Zn4SnSiO8 [F-43m]
functional: PBEsol+D3(BJ)
remark: doubtful
harmonic mean of the directional hole effective masses: 2.337 m_e